Si3Ge in the P-4m2 structure with 2.08% substitution of Si by Te (7.5×10²⁰ cm⁻³), ordered alloy, periodic array of neutral dopants, site beside 2 Si and 2 Ge, at the undoped r2SCAN lattice, site symmetry mm2
functional: DFT-r2SCAN
remark: the same calculation in HSE06 missed its lab check; another form is close in energy, and other methods may prefer it
Δm*_opt/m*_opt due to SOC (rigid-band undoped host, same electron count): 0.0 %

a-In–Ga–Zn–O with cation ratio In:Ga:Zn = 3:2:1, O atom (bonded to 1 In and 2 Ga; 3.27 Å from the defect) at an O vacancy holding one H (charge -1; as H on metal; the missing O was bonded to 2 In, 1 Ga and 1 Zn; nearest metals Ga at 2.1 Å, In at 2.1 Å, Zn at 2.4 Å, In at 2.5 Å and In at 3.6 Å)
functional: HSE06 on r2SCAN geometries
remark: such values missed their lab check; a learned potential made the glass; metals trap two of the electrons, and in HSE06 such forms are almost never as stable as charge +1; includes a lasting rearrangement of the glass
electric quadrupole coupling constant C_Q of the O-17 nucleus: 4.31 MHz

cyclo[CH(CH3)CH2CH2CH2CH2](ads) on HfN(100), Hf/N-terminated
functional: rev-vdW-DF2
remark: the program warned about an electronic state
change in zero-point vibrational energy (ZPVE) upon adsorption: -0.03 eV
Bader net charge Q_ads: -0.12 e
ΔΦ_ads at an area of 1.03 nm² per adsorbate: -0.38 eV
upper end of the adsorbate's harmonic vibrational spectrum: 2998 cm^-1

amorphous phase of Hf2Si2O5N2, reaction Si-O + H2O → Si-OH + H-O of one molecule with one Si-O bond, one site selected for a low TS, d(Si–O) = 1.64 Å, neighbors: 3 O + 1 N (attacked Si), 1 Si + 2 Hf (leaving O), angles to the bond at O = 90°, 138°
functional: r2SCAN+rVV10
remark: this method missed its lab check on reaction energies; a learned potential made the glass; other bonds change too; the search is unsure in glasses with a metal; the attacked bond doesn't fully break
reaction energy ΔE referenced to the isolated molecule and the bare glass, negative if favorable: -0.51 eV